First-principles data

| compound | space group | case | method | remark | ΔEf [eV] |
|---|---|---|---|---|---|
| In6GaSb7 | R3m | neutral In-on-Sb antisite (In_Sb) (site 5 of 7), 42-site supercell, all Δμ = 0 relative to the elemental phases | DFT-r2SCAN | doubtful: it includes the strain energy of another functional's geometry | 1.48 |
| BeZnSe2 | R3m | neutral Zn vacancy (V_Zn), 28-site supercell, all Δμ = 0 relative to the elemental phases | DFT-PBEsol | - | 2.91 |
| In2Ga5P7 | Imm2 | neutral In vacancy, 28-atom cell, from the pure elements | r2SCAN+D3(BJ)-ATM | doubtful: it includes the strain energy of another functional's geometry | 4.51 |
| fluorite-type CoSi2 | - | neutral N interstitial (N_i), supercell of 24 atoms, under silicon-rich conditions | PET-OMat-S (machine-learned potential) | - | 1.78 |
| CsCl-type SiRu | Pm-3m | neutral Ru vacancy, 32-atom cell, Si-rich | DFT-PBEsol | - | 0.79 |
| HfO2 | Pca21 | neutral O vacancy (V_O) (3-fold site), supercell of 24 atoms, under oxygen-rich conditions | WC | doubtful: it includes the strain energy of another functional's geometry | 6.72 |
| ordered CdI1.5Cl0.5 | R-3m | neutral Cl-on-I antisite (Cl_I), 24-site supercell, all Δμ = 0 relative to the elemental phases | MACE-MPA-0+D3(BJ) (machine-learned potential) | - | -0.52 |
| ordered Mg0.5Zn0.5SiN2 | P21 | neutral Mg-on-Zn antisite (Mg_Zn), 32-site supercell, all Δμ = 0 relative to the elemental phases | revPBE | doubtful: it includes the strain energy of another functional's geometry | -1.51 |
| CoSn2 | I4/mcm | neutral Sn vacancy, 24-atom cell, Sn-rich | DFT-PBEsol | - | 1.56 |
| ordered Ga0.5Al0.5As | R3m | neutral As vacancy (V_As) (next to 4 Ga), 32-site supercell, all Δμ = 0 relative to the elemental phases | r2SCAN+D3(BJ) | doubtful: it includes the strain energy of another functional's geometry | 3.70 |
| α-Zr | P63/mmc | neutral H interstitial (H_i), 36-site supercell, all Δμ = 0 relative to the elemental phases | DFT (LDA) | doubtful: it includes the strain energy of another functional's geometry | -0.77 |
| BaB2S4 | Cc | neutral B-on-S antisite (site 1 of 4), 28-atom cell, from the pure elements | optB88-vdW | doubtful: it includes the strain energy of another functional's geometry | 3.90 |